First-principles data

Within revPBE, the (10-10) surface of aluminum indium gallium oxide Al2InGaO6 in P-3m1, #164 (10.9 Å slab) is found to have an EA of 3.82 eV. Within HSE06@PBE, a sheet of GeBiSbTe4 in P21/m (2 layers) is found to have an EA of 4.01 eV. The (100) surface of ThOSe in P4/nmm (10.0 Å film) was studied in LDA, where its EA equals 3.21 eV. Within revPBE+D3(BJ), the (0001) surface of β-Si3N4 in P63/m (5.8 Å film) is found to have an EA of 3.67 eV. When Si3N4 (amorphous) is measured, the electron affinity is 2 eV. The (010) surface of AlBN2 in Cm (4.1 Å film) was studied in LDA, where its EA equals 3.95 eV. The (111) surface of cubic Mg2Ge (14.8 Å slab) was studied in HSE06@PBE, where its EA equals 2.63 eV. Within HSE06@PBE, the (100) surface of polar orthorhombic ZrO2 (7.9 Å slab) is found to have an EA of 3.03 eV. When ZrO2 (phase not stated) is measured, the electron affinity is 2.5 eV. The (100) surface of LiBiSeTe in Pmn2_1, #31 (4.4 Å slab) was studied in HSE06@PBE, where its EA equals 3.38 eV. Within r²SCAN, the (11-20) surface of In3NPSb in P3m1 (4.0 Å film) is found to have an EA of 3.68 eV. A sheet of Ga4Se3S was studied in HSE06@PBE (remark: doubtful), where its EA equals 3.50 eV. The (11-20) surface of indium gallium aluminum antimonide InGaAlSb3 in P3m1, #156 (9.0 Å slab) was studied in GGA-PBE, where its EA equals 3.92 eV. The (010) surface of lithium hafnium oxide Li2HfO3 in C2/c, #15 (4.5 Å slab) was studied in rSCAN, where its EA equals 2.45 eV. The (110) surface of diamond cubic Si in Fd-3m (3.8 Å film, hydrogen-capped) was studied in HSE06, where its EA equals 2.67 eV. Within GGA-PBEsol, the (11-20) surface of potassium indium sulfide KInS2 in R-3m, #166 (7.8 Å slab) is found to have an EA of 2.83 eV. Within LDA, a nanosheet of ThTe2I2 in C2/m, #12 (2 ML) is found to have an EA of 4.56 eV. The (110) surface of zinc-blende SiGe in F-43m (9.8 Å film, hydrogen-capped) was studied in PW91, where its EA equals 3.48 eV.